1. AgIrBr$_4$ in C2/m, no. 12: r2SCAN+rVV10 calculated direct gap E$_g$^dir 1.46 eV, calculated band gap including spin-orbit coupling 0.95 eV